* HfAlN in P4/nmm, no. 129: BEEF-vdW bulk modulus B0 134 GPa
* LaY₄ in Cmmm, no. 65: DFT (r2SCAN) bulk modulus B0 35 GPa